film of HfO2 on SiO2-covered Si(001), O atom (bonded to 3 Hf at 2.01 to 2.21 Å; 0.3 Å from the defect's centre; 3.2 Å into the amorphous HfO2 from the SiO2/HfO2 interface nearest the channel's upper face) at an O vacancy (charge +2; 3.5 Å into the amorphous HfO2 from the SiO2/HfO2 interface nearest the channel's upper face) in a stack by hybrid DFT (HSE06) (remark: one small model of the interface; atoms move off their sites; the defect has rebonded away from its first site) -> IAO-derived net atomic charge q(O) in the ground state -0.76 e
a-In2O3, O atom (bonded to 4 In at 2.14 to 2.39 Å), no defects, quench #5 by r2SCAN with semicore states (remark: such values missed their lab check; a learned potential made the glass) -> C_Q(¹⁷O) 2.45 MHz
β-Ga2O3 (space group C2/m), Cl on O's site next to Mg on Ga's site, charge +1, spin 1/2, on the O site with 3 Ga at a mean 1.91 Å and the Ga site with 6 O at a mean 2.00 Å, about C1 symmetry, nucleus: Mg with 5 O at 1.95 to 2.17 Å and 1 Cl at 2.40 Å, part of the defect, 2.17 Å from the atom with the most spin by r2SCAN on HSE06 geometries -> local spin population from Voronoi analysis -0.004 electrons
α-quartz SiO2, C_O–F_O pair, total magnetic moment 1 μB for q = 0 and 0 μB for q = -1 by HISS -> mass-weighted atomic displacement between the relaxed 0 and -1 charge states 1.61 amu^½ Å, max. atomic displacement, 0/-1 0.10 angstrom
amorphous In-Ga oxide (In:Ga = 1:5), O atom (neighbours Ga at 1.82 Å (which has 5 O), In at 2.07 Å (5 O), In at 2.08 Å (6 O)), defect-free, quenched sample 5, 1 eV broadening, energy scale calibrated to ZnO's measured peak by r2SCAN with half a core hole (remark: such values missed their lab check; a learned potential made the glass) -> rising-edge energy at 0.25 Mb in the O K-edge absorption spectrum 532.19 eV, intensity-weighted mean energy of the O K-edge absorption (528–548 eV) 539.07 eV, position of the 1st of 4 absorption peaks at the O K edge 533.8 eV, energy of the 2nd of 4 peaks in the O K-edge XANES 537.5 eV, energy of the 3rd of 4 peaks in the O K-edge XAS spectrum 539.6 eV, O K-edge XANES peak energy (peak 4 of 4) 545.4 eV
Br-doped wurtzite CdSe (P6₃mc) with 6.25% of the Se sites replaced by Br (1.1×10²¹ cm⁻³), neutral dopant repeated periodically, cell clamped at the dopant-free r2SCAN+rVV10 lattice, SO coupling ignored by LAK on r2SCAN geometries (remark: the same calculation in HSE06 missed its lab check) -> optical band gap widening of the undoped host with the same number of electrons in the rigid-band model 1.501 eV, m*_opt (undoped host, rigid bands, same electron concentration) 0.471 m_e, unscreened plasma energy of the undoped host in the rigid-band approximation at the same electron concentration 1.79 eV
Ni2Si (space group Pnma), Mg migration by the interstitial mechanism, axes b < a < c by DFT (r2SCAN) -> Bader charge of Mg in the lowest-energy configuration 1.63 e, magnetic moment of Mg in the lowest-energy state 0 μ_B, defect-induced volume change upon relaxation, lowest-energy state 25.0 Å³, shortest Mg–Si interatomic distance in the most stable configuration 2.55 angstrom, shortest Mg–Ni interatomic distance in the most stable configuration 2.59 angstrom
unfunctionalized AlN(10-10), ordered monolayer of the thiol C11H22S (R-SH → RS* + H*, R = undec-10-enyl, H* on a surface anion), surface density 4.32 molecules per nm², 2 in each cell by rev-vdW-DF2 (remark: this kind of calculation missed its lab check; such changes were mostly too negative) -> work function shift ΔΦ on coating (vacuum-level step, excluding band bending) -0.14 eV
amorphous HfO2 on an amorphous In3GaZn2O8 substrate, O atom (bonded to 2 Hf at 2.08 to 2.10 Å and 1 In at 2.13 Å; 1.9 Å from the defect's centre; 0.9 Å into the amorphous HfO2 from the interface) at an O vacancy (charge +2; 0.7 Å into the amorphous In3GaZn2O8 from the interface) in a stack by PBEsol ΔSCF on HSE06 geometries (remark: atoms' shifts narrowly missed their lab check; one small model of the interface) -> O 1s core-level shift relative to the same atom in the defect-free structure 0.61 eV, initial-state term of ΔE_B(O 1s) relative to the same atom in the defect-free model 0.74 eV, final-state contribution to the O 1s core-level shift relative to the same atom without the defect -0.13 eV
wurtzite gallium mononitride, substitutional technetium impurity at the gallium site, charge +2, spin 1, about C3v symmetry, nucleus: Ga with 4 N at 1.93 to 2.03 Å, 3.26 Å from the atom with the most spin, mean of 3 alike by hybrid DFT (HSE06) -> e²qQ/h for ⁶⁹Ga 27.1 MHz, η 0.03, local spin population from Voronoi analysis 0.011 electrons, atomic s spin population ρ_s (PAW sphere) 0.002 electrons, p contribution to the site's PAW-sphere spin magnetisation 0.008 electrons, d-orbital spin population in the atom's PAW sphere 0.002 electrons
Zn-doped GaP (F-43m, 6.25% of Ga sites substituted, 1.5×10²¹ cm⁻³), periodically doped with neutral impurities, r2SCAN cell parameters from before doping, excluding SOC by LAK on r2SCAN geometries (remark: not checked against measurements) -> band velocity at the Fermi surface normalized to the undoped band's (corrected for the dopant array's band folding) 0.98, retained spectral weight (unfolded band, Fermi surface) 85 %, proportion of the band's wavefunction weight on Zn sites at E = E_F 5.4 %, pre-doping band weight on the replaced atom at E_F 1.7 %
hexagonal ZnO (zinc oxide) (space group P6_3mc), Sn_Zn at an (a+c)-type threading mixed dislocation, Burgers vector b = 1/3⟨11-23⟩, ξ ∥ [0001], glide plane (1-100), most stable core structure found, defect spacing of 10.4 Å along the dislocation line by DFT (r2SCAN) -> distance between Sn and its closest neighboring atom at the core, charge +2 2.00 angstrom, net atomic charge of Sn at the dislocation core from Löwdin population analysis, charge state +2 1.56 e, separation between the most favourable binding site and the centre of the dislocation core in charge state +2 1.0 angstrom, excess Voronoi volume of its most stable site in the clean dislocation core, for charge state +2 -8.4 %